DFT results

Ca₄PtZn₃ [Pmm2] / r2SCAN / bulk modulus: 40 GPa
Sr₅La₅CuNi₄O₂₀ [P1] / r2SCAN+U / bulk modulus: 145 GPa